Calculated properties

[DFT-PBE] TaNbSb2 (C2): mean distance d_avg of the 6 nearest atoms from the Sb site = 2.812 angstrom
[DFT-PBEsol] Li5SbO5 (C2/m, monoclinic): mean distance d_avg of the 6 nearest atoms from the Sb site = 1.994 angstrom
[DFT-PBE] TaNbAsSb (Pc): mean distance d_avg of the 6 nearest atoms from the Sb site = 2.752 angstrom